Simulation summary

r2SCAN gives Rb2CoNiF6 in P4/mmm a net magnetic moment μ of 0.00 μB/atom.

PBE predicts that ordered Si0.5Ge0.25Sn0.25 in P3m1 has a volume of 24.9 Å³ per atom.

rev-vdW-DF2 predicts that LiIn2Sn in Fm-3m has a volume of 25.1 Å³ per atom.

SevenNet-l3i5 (machine-learned potential) gives VWN2 in Pmm2 (+2.4% biaxial strain in the (001) plane, other dimensions held) a strain-induced change in total energy of 27.31 meV per atom and an average in-plane stress (tensile positive) of 17.05 GPa.